Simulation summary

At the transition-state theory on rev-vdW-DF2//r2SCAN+rVV10 level, the reaction O-H* + Hf(NMe2)4 → O-Hf(NMe2)3* + HNMe2 (Hf(NMe2)4 = tetrakis(dimethylamido)hafnium) at a full inhibitor layer of 3-hexyne (bound by hexyne + H* → C6H11*; 3.1 per nm²) on TiN(111) covered by a complete O layer continuing the N sublattice, with H on one third of the O atoms (1.62 nm² surface unit cell, gas-phase pressure of 10 Pa) (remark: not checked against measurements; from a constrained structure, not a true saddle; the final products' energy is unknown; with estimated vibrations) shows a log10 of the net rate per site in s⁻¹, ignoring competing reactions (150 °C) of -70.7, a log10 of the net rate per site in s⁻¹, ignoring competing reactions (250 °C) of -58.3 and a log10 of the net rate per site in s⁻¹, ignoring competing reactions (350 °C) of -49.7. According to transition-state theory on r2SCAN+rVV10, the reaction [C5H14NSi]* + CoCp(CO)2 → C5H5* + [C5H14NSi]Co(CO)2* (CoCp(CO)2 = dicarbonyl(cyclopentadienyl)cobalt) at a full inhibitor layer of (dimethylamino)trimethylsilane (bound by SiMe3(NMe2) → SiC5H14N* + ½ H2; 2.0 per nm²), less one molecule per cell, on bare (0001) face of cobalt (1.47 nm² surface unit cell, gas-phase pressure of 10 Pa) (remark: not checked against measurements; from a constrained structure, not a true saddle; with estimated vibrations) has a log10 of the net rate per site in s⁻¹, ignoring competing reactions (150 °C) of -17.2, a log10 of the net rate per site in s⁻¹, ignoring competing reactions (250 °C) of -11.4 and a log10 of the net rate per site in s⁻¹, ignoring competing reactions (350 °C) of -7.5. At the transition-state theory on ωB97M-V//r2SCAN+rVV10 level, the reaction O-[C3H9Si]* + Mn(iPr-amd)2 → O-Mn(iPr-amd)* + [C3H9Si]iPr-amd (Mn(iPr-amd)2 = bis(N,N'-diisopropylacetamidinato)manganese) at a full inhibitor layer of (dimethylamino)trimethylsilane (bound by SiMe3(NMe2) + H* → SiC3H9* + C2H7N; 0.7 per nm²) on SiOCH, modeled as methylated amorphous SiO2 with 2.8 Si-CH3 and 1.4 OH per nm² (1.45 nm² surface unit cell, gas-phase pressure of 10 Pa) (remark: not checked against measurements; one patch of a glass that a learned potential made; the slab may have a lower form; with estimated vibrations) shows a log10 of the net rate per site in s⁻¹, ignoring competing reactions (150 °C) of -18.4, a log10 of the net rate per site in s⁻¹, ignoring competing reactions (250 °C) of -16.2 and a log10 of the net rate per site in s⁻¹, ignoring competing reactions (350 °C) of -14.7. According to transition-state theory on r2SCAN+rVV10, the reaction O-H* + Ru(EtCp)2 → O-Ru(EtCp)* + EtCpH (Ru(EtCp)2 = bis(ethylcyclopentadienyl)ruthenium) at a full inhibitor layer of (dimethylamino)trimethylsilane (bound by SiMe3(NMe2) + H* → SiC3H9* + C2H7N; 3.1 per nm²) on hydroxylated monoclinic HfO2(-111), with 2.3 terminal OH and 2.3 bridging OH per nm² (1.31 nm² cell, gas at 10 Pa) (remark: not checked against measurements; crowded by its periodic images; from a constrained structure, not a true saddle; the final products' energy is unknown; with estimated vibrations) has a log10 of the net rate per site in s⁻¹, ignoring competing reactions (150 °C) of -66.9, a log10 of the net rate per site in s⁻¹, ignoring competing reactions (250 °C) of -54.3 and a log10 of the net rate per site in s⁻¹, ignoring competing reactions (350 °C) of -45.8. At the transition-state theory on optB88-vdW//r2SCAN+rVV10 level, the reaction O-H* + Mo(C6H6)2 → O-Mo(C6H6)(C6H6·H)* on amorphous MoO3 with 4.1 OH/nm² (model of the native oxide on Mo) (1.46 nm² surface unit cell, gas-phase pressure of 10 Pa) (remark: r2SCAN+rVV10 missed its lab check on sticking probabilities; a higher saddle may lie on the way; a lower path may exist; a structure isn't fully relaxed; an unconfirmed saddle; an upper limit; one patch of a glass that a learned potential made; the product can fall back, so it assumes a further step that takes 1 s; with estimated vibrations) shows a log10 of the net rate per site in s⁻¹, ignoring competing reactions (150 °C) of -2.3, a log10 of the net rate per site in s⁻¹, ignoring competing reactions (250 °C) of -1.7, a log10 of the net rate per site in s⁻¹, ignoring competing reactions (350 °C) of -1.3 and a log10 of the net rate per site in s⁻¹, ignoring competing reactions (450 °C) of -0.9. At the transition-state theory on rev-vdW-DF2//r2SCAN+rVV10 level, the reaction Ru(tmm)(CO)3 → C7H5O3Ru* + H* (by C-H scission, on the surface's metal atoms; Ru(tmm)(CO)3 = tricarbonyl(trimethylenemethane)ruthenium) on Cu(100), with half a layer of Cl in fourfold hollows (c(2×2)) (1.01 nm² cell, gas at 10 Pa) (remark: this method missed its lab check on sticking probabilities; a higher saddle may lie on the way; assumes that the H is carried off; with estimated vibrations) shows a log10 of the net rate per site in s⁻¹, ignoring competing reactions (150 °C) of -26.9, a log10 of the net rate per site in s⁻¹, ignoring competing reactions (250 °C) of -21.9, a log10 of the net rate per site in s⁻¹, ignoring competing reactions (350 °C) of -18.5 and a log10 of the net rate per site in s⁻¹, ignoring competing reactions (450 °C) of -16.0. According to transition-state theory on optB88-vdW//r2SCAN+rVV10, the reaction Co(C5H5)* + H2 → CoH* + CpH on amorphous Si3N4 with 4.3 NH2 and 4.3 NH per nm², carrying the product of N-H* + CoCp2 → N-Co(C5H5)* + CpH (1.16 nm² surface unit cell, gas-phase pressure of 10 Pa) (remark: not checked against measurements; a bond of the adsorbed molecule is much longer than in the gas; includes a rearrangement of the surface; its edge-sharing tetrahedra may be unusually reactive; one patch of a glass that a learned potential made; the precursor's own reaction is doubtful; the reference surface relaxed to a lower form; the slab has a lower form) has a log10 of the net rate per site in s⁻¹, ignoring competing reactions (150 °C) of -11.2, a log10 of the net rate per site in s⁻¹, ignoring competing reactions (250 °C) of -7.7, a log10 of the net rate per site in s⁻¹, ignoring competing reactions (350 °C) of -5.3 and a log10 of the net rate per site in s⁻¹, ignoring competing reactions (450 °C) of -3.7. According to transition-state theory on rev-vdW-DF2//r2SCAN+rVV10, the reaction C6H13S* → C6H13* + S* at a full inhibitor layer of hexanethiol (bound by HexSH → C6H13S* + ½ H2; 6.1 per nm²) on bare (110) face of tungsten (in-plane cell area 1.48 nm²) (remark: r2SCAN+rVV10 missed its lab check on layers' densities and losses; the loss may only thin the layer; the product can fall back, so it assumes a further step that takes 1 s; the products may lie far above their lowest places; the reference surface relaxed to a lower form; with estimated vibrations) has a log10 of the net rate per site in s⁻¹, ignoring competing reactions (150 °C) of 1.4, a log10 of the net rate per site in s⁻¹, ignoring competing reactions (250 °C) of 1.1, a log10 of the net rate per site in s⁻¹, ignoring competing reactions (350 °C) of 0.8 and a log10 of the net rate per site in s⁻¹, ignoring competing reactions (450 °C) of 0.7.